| formula | space group | system | method | remark | change in cell volume induced by one extra silver atom [Å³] | ΔM<sub>tot</sub> of the cell on adding one Ag atom [Bohr magnetons] |
|---|---|---|---|---|---|---|
| orthorhombic CsSmSiS<sub>4</sub> | P2<sub>1</sub>2<sub>1</sub>2<sub>1</sub>, no. 19 | Ag interstitial (Ag<sub>i</sub>) | r2SCAN+rVV10 | 4f moments left out | 9.5 | 0.00 |